First-principles data

Task: estimate the r²SCAN molecular dynamics result for one impact of a neutral 50 eV Ar atom on (2×1)-reconstructed silicon (100) surface with one bromine atom bonded to each dimer atom (incident at 75° from the normal, on a line that passes 1.68 Å from Br 2.1 Å above the top and 0.29 Å from Br 2.1 Å above the top, slab at 0 K, depths below the host's highest atom, negative above it) (remark: one trajectory, not a mean).
Answer: kinetic energy of the substrate at t = 25.9 fs 0.01 eV, kinetic energy of the substrate at t = 30.2 fs 0.05 eV, kinetic energy of the substrate at t = 55.7 fs 0.39 eV, kinetic energy of the substrate at t = 81.5 fs 1.04 eV, kinetic energy of the substrate at t = 84.2 fs 1.23 eV and kinetic energy of the substrate at t = 99.1 fs 1.95 eV

Q: What does HSE06 give for the nitrogen–carbon complex (N_O–C_O) in monoclinic hafnium oxide (most favourable atomic arrangement for each defect charge) (remark: not checked against measurements)?
A: The lowest principal value of the force dipole tensor at defect charge q = +3, Fermi level at the top of the valence band (positive when it dilates the crystal) is 2.1 eV, the intermediate principal component of the defect elastic dipole in charge state +3, Fermi energy at the valence-band maximum, positive for a defect that expands the host is 8.9 eV and the highest principal component of the elastic dipole tensor, P_max (charge state +3, Fermi level at the valence band maximum, positive for expansion of the host) is 13.1 eV.

Task: estimate the DD-r²SCAN result for Os on Zr's site in monoclinic ZrO2 (space group P21/c) (in its lowest form at each charge) (remark: the supercell may bias an open shell's anisotropy; not checked against measurements).
Answer: lowest principal value of the force dipole tensor at defect charge q = +1, Fermi level at the top of the valence band (positive when it dilates the crystal) -12.8 eV, intermediate principal component of the defect elastic dipole in charge state +1, Fermi energy at the valence-band maximum, positive for a defect that expands the host -2.4 eV and highest principal component of the elastic dipole tensor, P_max (charge state +1, Fermi level at the valence band maximum, positive for expansion of the host) 4.6 eV

Task: estimate the r²SCAN result for an O atom (bonded to 2 Ga and 1 Zn; 3.29 Å from the defect) at interstitial H (charge -1; as a hydroxyl; nearest metals Ga at 2.4 Å, Ga at 2.5 Å, Zn at 2.5 Å, Ga at 2.8 Å and In at 2.8 Å) in amorphous phase of InGaZnO4 (3 K/ps quench) (remark: such values missed their lab check; a learned potential made the glass; the structure isn't a minimum in HSE06; metals trap two of the electrons, and in HSE06 such forms are almost never as stable as charge +1; includes a lasting rearrangement of the glass).
Answer: electric quadrupole coupling constant C_Q of the O-17 nucleus 5.96 MHz and asymmetry parameter of the nuclear quadrupole interaction 0.30

Task: estimate the rev-vdW-DF2 result for the Ga_Al defect 4.2 Å beneath the Al/Ni-terminated (110) surface of NiAl (remark: this method missed its lab check on pure metals).
Answer: substitutional impurity formation energy (μ_Ga set by gaseous GaH3 minus 3/2 H2, μ_Al by bulk solid Al) -0.92 eV

Q: What does optB88-vdW//rev-vdW-DF2 give for the reaction CCH2CH2C* + O* → CCH2CHC* + OH* on the Ru(0001) surface (remark: the same calculation in rev-vdW-DF2 missed its lab check)?
A: The activation energy Ea (reference: reactants adsorbed separately) is 1.62 eV.

Task: estimate the ωB97M-V/C-PCM//B3LYP-D4 result for the aqueous-phase reaction of H2F3⁻ with Si(SiH3)F2-SiH3 (Si cluster model) that breaks the Si-Si bond (associative pathway, 3 additional explicit waters, etchant concentration 1 mol/L) (remark: this method missed its lab check; no saddle was found, so a constrained structure stands in for it).
Answer: Gibbs energy of activation for TS1 measured from the separated reactants (Si-F formation and H transfer, 25 °C) 35.0 kJ mol⁻¹ and Gibbs free energy ΔG at 25 °C of the second transition state, in which the Si–Si bond breaks, referenced to infinitely separated reactants 69.2 kJ mol⁻¹

Task: estimate the rev-vdW-DF2 result for the reaction 8 Al3Sc(s) + Sc(MeCp)3(g) → 6 Al4C3(s) + 9 ScH2(s) + 3/2 H2(g) (remark: this method missed its lab check, putting depositions too far uphill).
Answer: reaction energy without zero-point or thermal corrections -10.09 eV, reaction free energy at 200 °C with each gas at 1 bar -10.74 eV, reaction free energy at 300 °C with each gas at 1 bar -10.38 eV and reaction free energy at 400 °C with each gas at 1 bar -10.03 eV

Q: What does RPBE//rev-vdW-DF2 give for the reaction SiH3SiH* → SiH3* + SiH* on Ni-terminated δ-Ni2Si(100) (axes b < a < c) (remark: not checked against measurements)?
A: The surface reaction energy ΔE, each adsorbate in its own cell is -0.46 eV.

Q: What does PBEsol ΔSCF on r²SCAN+rVV10 geometries give for an O atom (bonded to C, and to Ir of the surface) of intact adsorbed CoCp(CO)2 on pristine iridium (111) substrate (at a coverage of 0.98/nm²) (remark: not checked against measurements; partly dissociated, with a bond stretched by over 18%; at best metastable, as a reacted form is lower)?
A: The core-level O 1s binding-energy shift (relative to O bonded to C in gaseous CoCp(CO)2, after adding the adsorbate-free surface's work function) is -2.84 eV.

Task: estimate the ωB97X-D3(BJ) result for gaseous RuClBr3⁻ (quartet, anion of: tribromochlororuthenium) (remark: a ground state's spin is unsure).
Answer: Hirshfeld charge of the ruthenium atom 0.32 e, Hirshfeld charge of the chlorine atom -0.33 e, Hirshfeld charge per Br atom -0.33 e, Hirshfeld atomic spin population of ruthenium 2.44, Hirshfeld atomic spin population of chlorine 0.15 and integrated spin density on each Br atom (Hirshfeld partitioning) 0.14

Task: estimate the PBE0-D3(BJ)/SMD//B3LYP-D4 result for the Ge–Si bond-breaking reaction of the SiGe model cluster Ge(SiH3)(OH)2-SiH3 with HO2⁻ (O–O bond retained) in water (associative pathway, 3 additional explicit waters, etchant concentration 1 mol/L) (remark: this method missed its lab check; no saddle was found, so a constrained structure stands in for it).
Answer: Gibbs free energy of the first transition state (Ge-O bond formation) relative to the separated reactants at 25 °C 24.8 kJ mol⁻¹

Q: What does r²SCAN+rVV10 give for polar orthorhombic HfO2 (space group Pca2_1) with 6.25% of the cations replaced by In and 6.25% by Nb (mechanically free, single Hf28In2Nb2O64 SQS, monodomain, long axis as 1, polarization as 3, sign of P taken from the fluorite reference) (remark: not checked against measurements)?
A: The piezoelectric strain constant d33 is -2.0 pm/V, the piezoelectric strain constant d31 is -3.6 pm/V, the piezoelectric strain constant d32 is -1.6 pm/V, the piezoelectric strain constant d15 is -2.9 pm/V, the piezoelectric strain constant d24 is 6.9 pm/V and the piezoelectric strain coefficient d33,f of a laterally clamped film, along c is -3.62 pm/V.

Task: estimate the PBEsol result for Ti-substituted Pca2₁ HfO2, 6.25% of cation sites (film orientation (001), 0% biaxial strain, Hf30Ti2O64 simulation cell, one quasi-random structure) (remark: not checked against measurements).
Answer: a 5.219 Å, lattice constant b 4.999 Å and lattice constant c 5.028 Å

Task: estimate the r²SCAN+rVV10//rev-vdW-DF2 result for splitting of CHCN* into co-products CH* and CN* on the (111) face of copper (remark: not checked against measurements).
Answer: surface reaction energy ΔE, each adsorbate in its own cell 0.76 eV

Task: estimate the HSE06 on r²SCAN geometries result for a Zn atom (bonded to 4 O; 3.95 Å from the defect) at an O vacancy holding one H (charge +1; as H on metal; the missing O was bonded to 3 In; nearest metals In at 2.0 Å, In at 2.3 Å, In at 2.5 Å, Zn at 3.6 Å and In at 3.7 Å) in amorphous multicomponent oxide with In, Ga and Zn cations in a mole ratio of 3:1:2 (remark: such values missed their lab check; a learned potential made the glass).
Answer: C_Q (e²qQ/h) of ⁶⁷Zn 21.3 MHz

Task: estimate the ωB97M-V without VV10//ωB97X-D3(BJ) result for gaseous Mo(N2) (name: (dinitrogen)molybdenum).
Answer: electric dipole moment 0.23 D

Q: What does r²SCAN give for an O atom (bonded to 3 In and 1 Zn; 2.44 Å from the defect) at an O vacancy (charge +2; the missing O was bonded to 3 In and 1 Zn; nearest metals In at 2.4 Å, In at 2.6 Å, Zn at 2.6 Å, In at 2.7 Å and In at 3.3 Å) in amorphous multicomponent oxide with In, Ga and Zn cations in a mole ratio of 4:1:1 (remark: not checked against measurements; a learned potential made the glass; without the cell's charged background, about 0.2 eV higher per unit of positive charge; with the core hole its sign may differ)?
A: The initial-state O 1s core-level binding energy shift relative to the O average in the defect-free film is 0.53 eV and the initial-state contribution to the O 1s binding energy shift, referenced to the same atom with no defect present is 0.48 eV.

Q: What does r²SCAN-D4/SMD//B3LYP-D4 give for HF2⁻ attack on cluster-modeled low-k organosilicate (Si(CH3)(OH)2-OSi(OH)3) in water with Si-O bond rupture (associative pathway, 3 additional explicit waters, etchant concentration 1 mol/L) (remark: this method missed its lab check)?
A: The ΔG‡(25 °C, largest rise from reactants or any earlier minimum) is 53.1 kJ mol⁻¹ and the log10 of the pseudo-first-order Eyring rate constant per bond in s⁻¹ at 25 °C and 1 mol/L etchant is 3.5.

Task: estimate the ωB97M-V//r²SCAN+rVV10 result for SiMe3Cl adsorbed on α-cristobalite SiO2(101) with 4.9 single silanols per nm² (molecular adsorption, coverage 0.61 nm⁻²) (remark: the same calculation in r2SCAN+rVV10 missed its lab check).
Answer: adsorption energy E_ads (negative = exothermic) -0.59 eV

Task: estimate the rev-vdW-DF2 result for RhCl(CO)2 adsorbed on the Rh(111) surface precovered with 3.0 × 10^14 Cl atoms/cm² (lateral cell area: 1.01 nm²).
Answer: q_Bader(ads) -0.52 e, adsorption-induced work function shift Δφ 0.32 eV and top harmonic vibrational frequency of the adsorbed species 1814 cm⁻¹

Q: What does LDA give for HfO2 with the monoclinic P21/c structure, Lu acceptors on 12.5% of the cation sublattice, O-site vacancies (3.12%) providing charge compensation (no applied stress, one SQS realization with cell contents Hf28Lu4O62) (remark: not checked against measurements)?
A: The pseudocubic lattice parameter, shortest axis is 5.100 Å, the intermediate pseudo-cubic cell parameter is 5.140 Å and the longest pseudocubic lattice parameter is 5.251 Å.

Task: estimate the rev-vdW-DF2 result for Pt in place of one Si atom 2.5 Å below the Si-terminated tetragonal WSi2(112) surface (remark: this method missed its lab check on pure metals; metastable, as a structure with a displaced host atom lies over 1 eV lower).
Answer: reaction energy ΔE for host + Pt(s) → Pt-substituted host + Si(s) 1.43 eV and energy of segregation from the corresponding site 4.4 Å deep to this site (negative if favorable) -0.44 eV

Task: estimate the rev-vdW-DF2 result for atomic H on the Si-terminated TaSi2(10-12) surface (1.0 H atoms/nm², most stable site).
Answer: vibrational wavenumber of H in the frozen host (lowest of its three modes) 536 cm⁻¹, vibrational wavenumber of H in the frozen host (intermediate mode of three) 1003 cm⁻¹ and vibrational wavenumber of H in the frozen host (highest of its three modes) 1368 cm⁻¹

Task: estimate the scalar-relativistic LDA result for an isolated pair of neutral Cs and Os atoms (lowest electronic state found, head-on collision, by centre-of-mass energy) (remark: not checked against measurements).
Answer: distance of closest approach r0 at E = 300 eV 1.016 Å, distance of closest approach r0 at E = 1000 eV 0.764 Å and distance of closest approach r0 at E = 3000 eV 0.563 Å

Task: estimate the r²SCAN result for a free-standing 0.44 nm thick (100) film of ruthenium monosilicide (RuSi) (space group Pm-3m) (3 atomic layers, Si-terminated on both sides, T = 300 K, transport along [010]) (remark: not checked against measurements).
Answer: G_ball/W 5.11 G₀/nm, conductance per unit cross-section in the ballistic limit 0.906 ×10¹⁵ S/m², ballistic G/A as a fraction of the bulk value 2.09 and CRTA conductivity divided by the bulk value at identical τ 1.27

Task: estimate the ωB97M-V//ωB97X-D3(BJ) result for the unimolecular decomposition TiCl3(OH)⁻ → Cl⁻ + TiCl2(OH) in vacuum (remark: not checked against measurements; unsure, as CCSD(T) disagrees).
Answer: fragmentation energy at 0 K 2.69 eV

Q: What does r²SCAN-D4//PBE0-D3(BJ) give for the gas-phase reaction GaH2(NHtBu) → GaH2 + NHtBu (remark: not checked against measurements)?
A: The bond dissociation enthalpy at 298 K is 345.3 kJ mol⁻¹.

Q: What does PBEsol + Boltzmann transport with a constant mean free path give for YSn2 (space group Cmcm) (after r2SCAN structural relaxation, unit cell with c < a < b) (remark: the same calculation in r2SCAN missed its lab check; the mean Hall coefficient's sign depends on the scattering that is assumed)?
A: The low-field Hall coefficient R0 for H ∥ a at T = 295 K is 0.646 ×10⁻¹⁰ m³/C, the initial slope dρ_H/dB of the ordinary Hall resistivity for B ∥ b at 295 K (negative if electron-like) is 0.092 ×10⁻¹⁰ m³/C, the low-field ordinary RH (295 K, H ∥ c) is 0.964 ×10⁻¹⁰ m³/C and the direction-averaged ordinary low-field Hall coefficient RH at 295 K (negative for electrons) is 0.567 ×10⁻¹⁰ m³/C.

Task: estimate the LDA result for Be-Ge co-doped wurtzite AlN with 8.33% Be and 8.33% Ge on the cation sites (no applied stress, one SQS realization with cell contents Al40Be4Ge4N48).
Answer: ε11^S (static, ⊥ c) 8.52 and static dielectric constant parallel to c at constant strain, ε∥^S 10.11

Q: What does HSE06+rVV10 on r²SCAN+rVV10 geometries give for 1T-HfSe2 monolayer, free-standing, with adjacent upper-face and lower-face Se vacancies at minimum separation and one Rh atom (remark: the same calculation in r2SCAN+rVV10 missed its lab check; the empty opening is metastable)?
A: The E_ads at the most favorable site, referenced to the isolated atom, positive for binding is 6.47 eV, the transition-state energy for penetration relative to the free atom is -5.16 eV, the energy of the lowest-energy site referenced to the adatom on the pristine sheet is -2.65 eV and the ETS for penetration vs. adatom on the pristine sheet is -1.34 eV.

Q: What does RPBE//rev-vdW-DF2 give for the reaction cyclo[CCHCHCHCH]* → cyclo[CCCHCHCH]* + H* on Ni/Si-terminated NiSi(111) precovered with 13.0 Si per nm² (lateral cell area: 1.16 nm²)?
A: The activation barrier relative to the adsorbed reactant is 1.21 eV, the reverse barrier referenced to the products adsorbed separately is 1.62 eV and the change in transition-state energy from the clean surface, with both energies relative to the gas is 0.65 eV.